| Formula | System | Method | Remark | avg. ESP at layer 2 atoms minus avg. ESP at layer 1 atoms (bottom-up numbering) [mV] | avg. ESP at layer 3 atoms minus avg. ESP at layer 2 atoms (bottom-up numbering) [mV] | avg. ESP at layer 4 atoms minus avg. ESP at layer 3 atoms (bottom-up numbering) [mV] | avg. ESP at layer 5 atoms minus avg. ESP at layer 4 atoms (bottom-up numbering) [mV] |
|---|---|---|---|---|---|---|---|
| a 5-layer stack of MoS2 in AbA CaC AbA CaC AcA stacking | sites lettered from the bottom, anions in capitals | LDA | not checked against measurements | 94.3 | -78.8 | 78.2 | -13.6 |